Q: What does r2SCAN+rVV10 give for BiPtTe [#198]?
A: The modulus of rigidity (G) is 38.7 GPa, the tensile modulus is 103 GPa, the Poisson's ratio (μ) is 0.33, the crystal density is 11.8 g/cm3, the B is 100 GPa and the A^U is 0.11.
As measured, BiPtTe (maslovite, Pa-3) has a density of 11.81 g/cm³.

Q: What does r²SCAN give for Sr2Ir3O8 [#12]?
A: The modulus of rigidity (G) is 40.8 GPa, the tensile modulus is 111 GPa, the Poisson's ratio (μ) is 0.36, the crystal density is 8.02 g/cm3, the B is 124 GPa and the A^U is 1.3.

Task: estimate the r²SCAN result for Y2ScGaC [#123].
Answer: modulus of rigidity (G) 75.8 GPa, tensile modulus 178 GPa, Poisson's ratio (μ) 0.17, crystal density 4.77 g/cm3, B 90.7 GPa and A^U 0.08

Task: estimate the r²SCAN result for La4RuGe [#15].
Answer: modulus of rigidity (G) 19.2 GPa, tensile modulus 48.9 GPa, Poisson's ratio (μ) 0.27, crystal density 6.79 g/cm3, B 34.4 GPa and A^U 0.64

Q: What does r²SCAN give for TiTa8 [#139]?
A: The modulus of rigidity (G) is 52.0 GPa, the tensile modulus is 143 GPa, the Poisson's ratio (μ) is 0.37, the crystal density is 15.4 g/cm3, the B is 186 GPa and the A^U is 0.27.

Q: What does r²SCAN give for Y2In3Si2 [#12]?
A: The modulus of rigidity (G) is 44.0 GPa, the tensile modulus is 110 GPa, the Poisson's ratio (μ) is 0.25, the crystal density is 6.15 g/cm3, the B is 71.9 GPa and the A^U is 0.35.

Task: estimate the r2SCAN+rVV10 result for K4ZnAs2 [#166].
Answer: modulus of rigidity (G) 8.1 GPa, tensile modulus 21.1 GPa, Poisson's ratio (μ) 0.30, crystal density 2.47 g/cm3, B 17.6 GPa and A^U 1.7

Q: What does r²SCAN give for SrMg2Ag2Ga2 [#166]?
A: The modulus of rigidity (G) is 22.9 GPa, the tensile modulus is 58.8 GPa, the Poisson's ratio (μ) is 0.28, the crystal density is 5.24 g/cm3, the B is 41.9 GPa and the A^U is 1.6.